Crystal; Space group; Case; Method; Remark; Result
rock salt MgO; -; sodium–boron defect pair (Na(Mg)–B(Mg)), charge +1, spin 1/2, about C1 symmetry, nucleus: Mg with 6 O at 2.05 to 2.15 Å, 2.15 Å from the atom with the most spin; DD-PBE0 on HSE06 geometries; -; "²⁵Mg quadrupolar coupling constant C_Q 4.62 MHz; spin-up minus spin-down electron count in the atom's Voronoi cell -0.004 electrons"
m-HfO2; -; tantalum–magnesium defect pair (Ta(Hf)–Mg(Hf)), charge 0, spin 1/2, about C1 symmetry, nucleus: Mg with 6 O at 2.01 to 2.25 Å, part of the defect, 2.16 Å from the atom with the most spin; DD-PBE0 on HSE06 geometries; this charge is never the stable one; "²⁵Mg quadrupolar coupling constant C_Q 4.23 MHz; spin-up minus spin-down electron count in the atom's Voronoi cell -0.003 electrons"
wurtzite ZnO; P63mc; Ag on Zn's site next to Mg on Zn's site, charge +1, spin 1, about C1 symmetry, nucleus: Mg with 4 O at 1.93 to 1.96 Å, part of the defect, 3.35 Å from the atom with the most spin; HSE06 hybrid DFT; -; "²⁵Mg quadrupolar coupling constant C_Q -2.91 MHz; asymmetry parameter η 0.52; spin-up minus spin-down electron count in the atom's Voronoi cell -0.002 electrons"
wurtzite AlN; P63mc; Mg on Al's site next to a vacancy of Al, charge -1, spin 3/2, about Cs symmetry, nucleus: Mg with 4 N at 2.00 to 2.03 Å, part of the defect, 2.02 Å from the atom with the most spin; r²SCAN on HSE06 geometries; the sign means little, as η is near 1; ²⁵Mg quadrupolar coupling constant C_Q -3.91 MHz